Calculated properties

At the r2SCAN level, the (100) face of orthorhombic RuNiSi2 (Pmn2_1) (7.5 Å thick layer) shows a surface energy σ of 2.16 J/m2. According to PBEsol, the (100) face of monoclinic ordered Hf0.5Ti0.5Ge0.5Si1.5 (C2) (4.3 Å thick layer) has a surface energy σ of 1.69 J/m2.